First-principles data

Compound	Space group	System	Method	Remark	Result	experiment
zirconium titanate (ZrTiO<sub>4</sub>)	No. 51	(100) slab, slab thickness = 3.9 Å	r2SCAN+rVV10	-	surface formation energy 0.92 J/m^2	-
ThBi2	P4/nmm	(100) surface, 11.3 Å film	r2SCAN+SOC	-	work function 3.98 eV	-
La<sub>3</sub>YO<sub>6</sub>	No. 6	neutral La vacancy defect (site 3 of 3), 30-atom cell, chemical potentials of the pure elements	PBE	-	defect formation enthalpy ΔH<sub>f</sub> 12.06 eV	-
rock-salt InN	Fm-3m	(001) surface, 9.3 Å film	rev-vdW-DF2	doubtful: it includes the strain energy of another functional's geometry	surface formation energy 0.94 J/m^2	-
HfTi<sub>2</sub>N<sub>3</sub>	No. 139	neutral N self-interstitial, 30-atom cell, chemical potentials of the pure elements	PET-OMAD-S (machine-learned potential)	-	defect formation enthalpy ΔH<sub>f</sub> 2.97 eV	-
PdPtCl<sub>4</sub>	No. 7	free-standing 2D crystal, layer count 2	LDA	-	conduction band minimum below the vacuum level 5.51 eV	-
rock-salt zirconium carbide	-	-	PBE	-	E<sub>f</sub> -0.93 eV per atom	formation enthalpy = -44.1 kcal/mol (298 K)
SnPt<sub>2</sub>Se<sub>6</sub>	No. 148	-	optB88-vdW	-	mean density of states in a window of roughly ±0.4 eV centred on E<sub>F</sub> 0.163 states/eV per atom	-
In<sub>3</sub>Ga<sub>3</sub>Al<sub>4</sub>Sb<sub>10</sub>	No. 6	-	PBEsol	-	cell volume per atom 30.6 Å³/atom	-
TiMoN	Imma	-	PBEsol	-	frequency of the lowest Γ-point optical mode (negative values denote imaginary frequencies) 130.6 cm^-1	-
HfZrSi<sub>2</sub>O<sub>8</sub>	No. 21	-	r²SCAN	-	cell volume per atom 11.3 Å³/atom	-
Mn<sub>2</sub>FeCo<sub>3</sub>P<sub>3</sub>	No. 38	-	r²SCAN	-	maximum local spin moment 3.128 Bohr magnetons	-
Ba<sub>2</sub>MgInSiGe	No. 8	-	PBEsol	-	E<sub>f</sub> -0.42 eV per atom	-
In<sub>2</sub>Ga<sub>4</sub>SeS<sub>5</sub>	No. 8	free-standing 2D crystal, layer number N = 1	PBE0@PBE	doubtful	conduction band minimum below the vacuum level 3.45 eV	-
MnCoPdNi (110)	No. 25	slab thickness = 8.5 Å	PBEsol	-	mean NN distance 2.440 Å; z<sub>max</sub> − z<sub>min</sub> of the slab's atomic positions 6.627 Å; shortest interatomic distance d<sub>min</sub> 2.384 Å	-
Cr<sub>3</sub>TaCN<sub>3</sub> (11-20)	No. 156	slab thickness = 5.5 Å	PBEsol	doubtful	theoretical band gap 0.00 eV	-
Mg<sub>2</sub>SSe	No. 115	neutral S self-interstitial, cell size N<sub>atoms</sub> = 32	r2SCANh+D4	-	theoretical maximum gap around the Fermi energy 3.685 eV; theoretical occupied-unoccupied gap 3.685 eV	-
SbTiO3	R3m	(11-20) surface, 5.6 Å film	r²SCAN	-	conduction band minimum below the vacuum level 3.42 eV	-
Hf<sub>2</sub>ZrSnSe<sub>8</sub>	-	free-standing 2D crystal	SevenNet-0 (machine-learned potential)	-	E<sub>f</sub> -1.11 eV per atom	-
AsSbSe<sub>3</sub>	No. 62	neutral As vacancy defect, cell size N<sub>atoms</sub> = 40	rVV10	-	average outward displacement of the defect's nearest neighbors -0.153 Å; largest displacement of a host atom 0.552 Å	-
monoclinic dicopper tin trisulfide (010)	-	slab thickness = 17.2 Å	PBE+D3	doubtful: the gap is so narrow that the bands may be crossed or inverted	theoretical band gap 0.09 eV	-
rock-salt ScN	Fm-3m	(001) surface, 18.0 Å film	PBEsol	-	surface formation energy 1.35 J/m^2	-
PtInGa	F-43m	Zn substituting for In, 1 in 8	PBEsol	-	mean density of states in a window of roughly ±0.4 eV centred on E<sub>F</sub> 0.423 states/eV per atom	-
Zr<sub>2</sub>CSe	No. 166	Hf at the Zr position, on 1 of 14 sublattice sites	AM05	doubtful	mean density of states in a window of roughly ±0.4 eV centred on E<sub>F</sub> 0.309 states/eV per atom	-